crystal; space group; case; measured; functional; remark; result
Sc4C2SbH2; P63/mmc; -; -; DFT-r2SCAN; -; volume 14.0 Å³/atom
rhombohedral Ca3GeTe4(11-23) slab; #160; -; -; r2SCAN+rVV10; may be polar; surface energy 0.61 J/m2
monoclinic In2Se5; #11; -; -; DFT-HSE06; -; calculated band gap 1.89 eV
chalcopyrite LiInTe2; #122; H_i center; -; DFT-r2SCAN; -; "binding energy of one added H atom -1.54 eV; volume that one added H atom takes up 19.6 Å³; change of the cell's net moment with one H atom added 1 μB"
tetragonal AlTaO4; #113; -; -; DFT-HSE06; -; calculated band gap 4.42 eV
rhombohedral MgIn4Te4; #166; -; -; DFT-PBEsol; -; formation energy -0.35 eV/atom
Cu17GaP9; I-4m2; (301) surface; -; DFT-r2SCAN; -; surface energy 0.72 J/m2
monoclinic Co3IrSi2P2(100) slab; #4; no spin; -; DFT-r2SCAN; -; work function 4.90 eV
monoclinic ZnB2O4; #7; -; ZnB2O4 (phase not stated): density = 4.2 g/cm³ (single crystal); r2SCAN+rVV10; -; "density 4.31 g/cm³; energy above competing phases 41 meV/atom; cohesive energy 6.02 eV/atom"
tetragonal GaAl2N3; #119; -; -; DFT-r2SCAN; -; net magnetic moment 0.00 μB/atom
cubic ZrTaRu2; #225; -; -; r2SCAN+rVV10; the magnetic order is undecided; net magnetic moment 0.07 μB/atom
monoclinic W2ReRh3; #10; -; -; DFT-r2SCAN; -; root-mean-square Fermi velocity 5.48 10⁵ m/s
monoclinic Ca6BiGe8O24; #5; -; -; DFT-HSE06; -; volume 12.1 Å³/atom
orthorhombic Al5As3S3(010) slab; #26; -; -; r2SCAN+rVV10; -; ionization energy 6.30 eV
Mg13InTe7Se7; R3; (10-17) surface; -; DFT-r2SCAN; -; surface energy 0.51 J/m2
monoclinic Ba2LaReO6; #4; -; -; DFT-r2SCAN; -; "density 7.15 g/cm³; energy above competing phases 133 meV/atom; cohesive energy 5.98 eV/atom"
monoclinic PdAlGe2Ir2Te3; #14; -; -; r2SCAN+rVV10; -; formation energy -0.47 eV/atom
tetragonal Cu4ZnGa2GeS8(110) slab; #111; -; -; r2SCAN+rVV10; -; surface energy 0.78 J/m2
monoclinic Hg2(BF4)F3; #12; -; -; HSE06+D3; -; "calculated least direct gap 3.99 eV; calculated band gap with spin-orbit coupling 3.89 eV; density 5.35 g/cm³; energy above competing phases 33 meV/atom"
hexagonal La3Ni2RhZn3(21-31) slab; #189; no spin; -; DFT-r2SCAN; -; surface energy 1.06 J/m2
Sc3Hf11C13; R-3m; -; -; DFT-r2SCAN; -; volume 13.0 Å³/atom
orthorhombic TiF2; #62; -; -; DFT-HSE06; -; calculated least direct gap 2.38 eV
monoclinic NaCu2Mn2V3O12; #15; -; -; DFT-r2SCAN; -; formation energy -2.12 eV/atom
cubic Hf4ReOs3; #229; -; -; BEEF-vdW; -; volume 17.4 Å³/atom
rhombohedral Sr4VO6; #167; -; -; DFT-r2SCAN; -; formation energy -2.96 eV/atom
BaW6O12; R-3; -; -; DFT-r2SCAN; -; "lowest optical vibration at Γ 68 cm⁻¹; highest vibration at Γ, without the longitudinal shift 766 cm⁻¹"
rhombohedral Ni4Pt3; #166; -; -; DFT-r2SCAN; -; "largest atomic moment 1.00 μB; magnetisation 0.00 T; size of the spin polarisation at Fermi level 0.00 %; lead of parallel spins over the best other order -6 meV per magnetic atom"
orthorhombic Mn3Fe3Ga2; #47; -; -; DFT-r2SCAN; -; formation energy -0.11 eV/atom
hexagonal KHgSnNb3S6(0001) slab; #173; -; -; r2SCAN+rVV10; -; surface energy 0.26 J/m2
rhombohedral Nb4Si2S8Cl3F3; #160; -; -; vdW-DF3-opt2; -; "density 3.32 g/cm³; energy above competing phases 50 meV/atom; states at Fermi level 0.31 per eV per atom"
Ba2CaH6; Cmce; -; -; DFT-r2SCAN; -; volume 18.9 Å³/atom
tetragonal RaCuO2; #131; -; -; r2SCAN+U; -; "shear modulus 48 GPa; Young's modulus 125 GPa"